Calculated properties

When RuO4 adsorbed on bare NiSi(010), in the setting Pnma, whose b is the shortest axis (coverage 0.89 per nm², intact) is calculated with rev-vdW-DF2 (remark: may include a relaxation of the slab itself; partly dissociated, with a bond stretched by over 18%; the thin slab distorts; the surface is metastable, as it has a lower form; at best metastable, as a reacted form is lower in r2SCAN+rVV10), the shortest O_ads–Si_surf bond distance is 1.62 Å.

When gaseous Al(CH3)ClI (10 Pa in 100 Pa of N2) is calculated with unimolecular rate theory on ωB97M-V//PBE0-D3(BJ) (remark: this method missed its lab check on main-group rates), the log10 of the upper limit to the total single-step unimolecular decomposition rate in s⁻¹ at 100 °C is -31.2, the log10 of the upper limit to the total single-step unimolecular decomposition rate in s⁻¹ at 200 °C is -21.0, the log10 of the upper limit to the total single-step unimolecular decomposition rate in s⁻¹ at 300 °C is -14.4, the log10 of the upper limit to the total single-step unimolecular decomposition rate in s⁻¹ at 400 °C is -9.8 and the T at which k_uni,max = 0.01 s⁻¹ (upper bound, all one-step unimolecular decomposition channels) is 715 °C.

We ran B2GP-PLYP-D3(BJ)//ωB97X-D3(BJ) on gaseous P(NCO)3 (name: tris(isocyanato)phosphine) (remark: not checked against measurements) and found that its IP_vert is 9.72 eV, its first adiabatic ionization energy is 9.01 eV, its EA_ad is 0.69 eV and its negative-ion vertical detachment energy is 3.12 eV.

When the band of the Si-H stretch of SiH bonded to three Si (2 modes per cell) at the reacting site after the step SiH3CH3(g) → SiH2CH3* + H* (at two bonded surface atoms (bare Si and bare Si)) on otherwise H-covered Si(110) (1.3 nm² cell) is calculated with r2SCAN+rVV10 (remark: the product may have lower forms), the average bond length for the stretching mode is 1.496 Å and the Cartesian harmonic force constant k coupling the two atoms along their bond is 15.7 eV/Å².

When the gas-phase reaction RuCl4 → RuCl3 + Cl is calculated with ωB97M-V//PBE0-D3(BJ) (remark: not checked against measurements; a ground state's spin is unsure), the molar reaction enthalpy at 298 K is 232.9 kJ/mol.

When the gas-phase abstraction Ni(EtCp)2 + OH → Ni(cyclo[C(CHCH3)CHCHCHCH])(EtCp) + H2O is calculated with ωB97X-D3(BJ), the charge on Ni in the first product from Hirshfeld population analysis is 0.18 e, the new O–H bond length in the second product is 0.96 Å, the Mayer bond order of the new O-H bond in the second product is 1.00 and the q(O) (Hirshfeld, second product) is -0.33 e.

When a free pair of neutral chromium and zinc atoms (lowest electronic state found) is calculated with scalar-relativistic r2SCAN, the HOMO energy at 2 Å is -3.99 eV, the HOMO energy at 2.2 Å is -4.08 eV and the HOMO energy at 2.4 Å is -4.14 eV.

When the reaction Cl* + H* → HCl(g) (recombinative desorption) at the two atoms of one dimer (Si-Cl and Si-H) on H-precovered Si(001)-(2×1), reaction site excepted, with one Ga atom in the subsurface directly under the site (2.36 nm² cell) is calculated with transition-state theory on RPBE//r2SCAN+rVV10 (remark: r2SCAN+rVV10 missed its lab check on barriers), the decadic logarithm of the kinetic constant for passing over the barrier, k in s⁻¹, at 400 °C is -2.6, the decadic logarithm of the kinetic constant for passing over the barrier, k in s⁻¹, at 600 °C is 1.1, the decadic logarithm of the kinetic constant for passing over the barrier, k in s⁻¹, at 800 °C is 3.4 and the decadic logarithm of the kinetic constant for passing over the barrier, k in s⁻¹, at 1000 °C is 4.9.

When the reaction Ru(cyclo[C(CHCH3)CHCHCHCH])(dmpd)* → Ru(dmpd)* + cyclo[C(CHCH3)CHCHCHCH]* on Ru(0001) (dmpd: 2,4-dimethylpentadienyl) is calculated with rev-vdW-DF2 (remark: this method puts whole depositions too far uphill), the reaction energy E_rxn, non-interacting separate adsorbates is -0.33 eV.

We ran ωB97X-D3(BJ) on the vapor-phase conversion of Ru(C6H6) into RuH(C6H6)(OH) via H2O oxidative addition and found that its O–H distance in the product (broken bond) is 2.47 Å, its MBO(O···H) for the cleaved bond in the product is 0.02, its Ru-O distance in the product (new bond) is 1.91 Å, its product Mayer bond order for the newly created Ru–O bond is 0.94, its Ru-H distance in the product (new bond) is 1.61 Å and its product Mayer bond order for the newly created Ru–H bond is 0.92.

When the reaction O-H* + HfCp(OMe)3 → O-Hf(C5H5)(OMe)2* + MeOH (HfCp(OMe)3 = (cyclopentadienyl)trimethoxohafnium) on methylated amorphous SiO2 with 2.8 × 10¹⁴ Si-CH3/cm² and 1.4 × 10¹⁴ OH/cm² (SiOCH model) (1.45 nm² cell, gas at 10 Pa) is calculated with transition-state theory on optB88-vdW//r2SCAN+rVV10 (remark: r2SCAN+rVV10 missed its lab check on sticking probabilities; one patch of a glass that a learned potential made; the slab may have a lower form), the Arrhenius activation energy for reaction from the adsorbed state (250 °C) is 0.10 eV, the log10(k/s⁻¹) from the adsorbed state at 250 °C is 12.1, the log10 of the back-reaction rate constant in s⁻¹ at 250 °C is 8.9 and the log10 of the probability of reaction per gas-surface collision at 250 °C is 0.0.

We ran ωB97M-V//ωB97X-D3(BJ) on the gas-phase dissociative ionization e⁻ + MoO2H2 → MoO2H⁺ (rearranged) + H + 2 e⁻ (remark: not checked against measurements; unsure, as CCSD(T) disagrees) and found that its thermochemical reaction threshold ΔE(0 K) is 10.78 eV.

We ran r2SCAN+rVV10//rev-vdW-DF2 on SiCH3* + H* → CH4* + Si* on the Si-terminated IrSi(011) surface (b < a < c) (remark: not checked against measurements) and found that its reaction energy E_rxn, non-interacting separate adsorbates is 0.62 eV.

When polar orthorhombic (Pca21) HfO2 ((111) film at 0% biaxial strain, uniform polarization reversal with the polar and spacer layers swapping roles) is calculated with r2SCAN+rVV10 (remark: not checked against measurements; another path to the same state is lower), the ferroelectric switching barrier is 94.1 meV per formula unit.

We ran r2SCAN+rVV10 on a free-standing (011) slab of polar orthorhombic (Pca21) Hf0.5Zr0.5O2 with 8 cation layers (polar axis c, Hf and Zr in alternate planes, with 1 H2O taken up on each face per 37 Å² cell) (remark: the same calculation in HSE06 missed its lab check; it may have no barrier to the lower form; sensitive to the arrangement of H; only metastable; the k-mesh can miss a band edge) and found that its bulk-referenced ionization potential of the positively polarized surface is 5.94 eV and its bulk-referenced IP on the negative side of the polarization is 7.95 eV.

When a single Ag adatom on a pseudomorphic Ag monolayer on Pt(111) is calculated with DFT-PBEsol (remark: the added element's arrangement is assumed), the adatom–Ag bond length (shortest) at the most stable site is 2.69 Å, the height h at the preferred adsorption site, above the top atom of the clean surface is 2.13 Å, the net Bader charge at the lowest-energy adsorption site is 0.07 e, the magnitude of the adatom's Hirshfeld magnetic moment (spin only) at the lowest-energy site is 0.00 μ_B and the hcp-hollow energy minus fcc-hollow energy is 0.008 eV.

When Hf0.5Zr0.5O2 in the tetragonal P42/nmc structure with Ga replacing 6.25% of the cations, charge-balanced by vacancies on 1.56% of the O sites (clamped to the polar phase's (111) plane at -1% biaxial strain, in its own lowest orientation, one quasi-random Hf15Zr15Ga2O63 cell) is calculated with DFT (LDA) (remark: the same calculation in r2SCAN+rVV10 missed its lab check; the tetragonal cell is distorted, and is tetragonal only on average), the energy relative to the polar orthorhombic Pca2_1 film is -5.8 meV per formula unit.

When an I atom (no bond to the surface; accepting 3 H bonds from O) of reacted HI (split into I (with no bond to the surface) and H (on O)) on amorphous Al2O3 with 7.2 OH per nm² (coverage 0.90 per nm²) is calculated with r2SCAN ΔSCF on r2SCAN+rVV10 geometries (remark: not checked against measurements; one small patch, and a learned potential made the glass; the surface is metastable, as it has a lower form; other products may be lower), the I 3d5/2 core-electron binding energy shift (ΔCEBE) relative to I bound to H in an isolated HI molecule is -3.56 eV, the initial-state term of ΔEB(I 3d5/2) relative to I attached to H in HI gas is -1.80 eV and the final-state component ΔE_final of the I 3d5/2 shift from I bonded to H in HI gas is -1.76 eV.

We ran LDA on r2SCAN+rVV10 geometries on a β-Ga2O3 film (C2/m phase, (-201) orientation, free-standing, 2 cation layers) (indexed on a 12.2 × 3.0 × 5.8 Å cell, bare) (remark: not checked against measurements; the film left that phase as it relaxed, and what it became depends on the search) and found that its slab energy in excess of the bulk crystal divided by the total area of both surfaces is 0.923 J m-2, its energy relative to the bulk β (C2/m) phase is 645.6 meV per cation and its absolute value of the vacuum-level discontinuity across the film is 1.17 eV.

When the splitting by H3PO4, with water as the solvent, of the Si–O bond in the Si(SiH3)3-OH cluster used to model silicon (3 further explicit waters, etchant at 1 mol/L, direct path with no adduct) is calculated with ωB97M-V/C-PCM//B3LYP-D4 (remark: this method missed its lab check), the ΔG of the reactant complex vs. separated reactants (25 °C) is 20.3 kJ/mol, the Gibbs energy of the transition state relative to the separated reactants (Si-O forms, Si-O breaks and H transfer, 25 °C) is 62.6 kJ/mol and the G_rel of the product complex (25 °C, reference: infinitely separated reactants) is 5.6 kJ/mol.

When a single K interstitial in H-free a-SiOC containing 9% C (Fermi level at mid-gap) is calculated with PBEsol on r2SCAN geometries (remark: not checked against measurements; the glass is a bond-switching model), the lowest-energy charge state is 1 e.

We ran HSE06 on r2SCAN geometries on an In atom (bonded to 4 O; to 5 O without the defect; 2.72 Å from the defect) at an O vacancy holding two H (charge +2; as one H on metal and a hydroxyl; the missing O was bonded to 2 In and 2 Zn; nearest metals Zn at 1.9 Å, Zn at 2.0 Å, In at 2.3 Å, In at 2.7 Å and Ga at 3.5 Å) in underdense amorphous InGaZnO4 of density 5.24 g/cm³ (remark: such values missed their lab check, which had only other elements; a learned potential made the glass) and found that its ¹¹⁵In quadrupolar coupling constant C_Q is -115 MHz.

When a surface W atom (bonded to 10 W, and to In of the adsorbate; level with the adsorbate-free surface's top heavy atom; one of 4 alike) beside reacted InMe3 (split into CH3In (on W) and 2 × CH3 (on W)) on bare W(110) (coverage 0.88 per nm²) is calculated with r2SCAN ΔSCF on r2SCAN+rVV10 geometries (remark: its lab check passed, but had no case like this; other products may be lower), the binding energy of the W 4f7/2 photoemission line (zero at the Fermi level, calibrated using one measured line) is 31.00 eV, the binding energy offset of the tungsten 4f7/2 photoemission peak from the substrate's own peak is -0.39 eV, the initial-state component of the W 4f7/2 binding energy shift with respect to the substrate line is -0.22 eV and the relaxation contribution to the W 4f7/2 chemical shift with respect to the substrate peak is -0.17 eV.

We ran DFT (r2SCAN) on an Ru atom inserted into amorphous MgSiO3 (charge +3, mean over cells' lowest sites) (remark: this method missed its lab check; a learned potential made the glass) and found that its shortest interatomic distance from Ru is 1.99 Å.